## Hf(N(CH3)2) adsorbed on Si-terminated HfSi(210) (axes b < c < a)
rev-vdW-DF2 results
shortest interfacial Hf–Si bond, adsorbate Hf to surface Si: 2.51 Å
shortest adsorbate-surface Hf-Hf bond length: 3.07 Å
shortest interfacial N–Hf bond, adsorbate N to surface Hf: 2.30 Å
longest Hf-C bond length in the adsorbate: 2.72 Å
longest C-H bond length in the adsorbate: 1.15 Å
Hf–N bond length in the adsorbate: 2.20 Å